Simulation summary

threefold-coordinated Ge site (two Ge neighbors, one O neighbor) with H added to its dangling bond near the Al2O3/Ge(001) boundary, 0.2 Å into the Ge from interface 2, the lower (001) face of Ge against Al2O3 | DFT-r2SCAN (remark: one site in one model; a lower structure may be missing; not checked against measurements) | E_b (positive if bound) vs. H_i at a depth of 6.8 Å in Ge, at E_F = E_v(Ge): 1.87 eV | binding energy E_B (reference: H interstitial 6.8 Å into the Ge, E_F = (E_C + E_V)/2 in Ge, positive means bound): 1.87 eV | binding energy relative to interstitial H at a depth of 6.8 Å in the Ge (positive if bound) with the Fermi level at the Ge conduction band minimum: 1.69 eV